First-principles data

| formula | symmetry | theory | mean Ti Bader volume [Å3] | mean Pt Bader volume [Å3] | mean Ge Bader volume [Å3] |
|---|---|---|---|---|---|
| titanium platinum germanide Ti₂Pt₈Ge | Immm, #71 | DFT (r2SCAN) | 8.9 | 17.9 | 10.3 |